DFT results

DFT-HSE06 gives the neutral V_In defect (next to 1 Bi and 5 Te) in In₄BiTe₃ [I4/mmm] (32-atom simulation cell, with respect to the elemental phases) (remark: doubtful: it includes the strain energy of another functional's geometry) a formation enthalpy of 0.62 eV.
MACE-MPA-0 (machine-learned potential) gives the neutral Cu_Hf defect in Hf₂FePdCu₂Al₂ [Pmm2] (32-atom simulation cell, with respect to the elemental phases) a formation enthalpy of 1.36 eV.